DFT results

According to r²SCAN, orthorhombic Cu₆Ir in Fmmm has a volume of 12.2 Å³ per atom.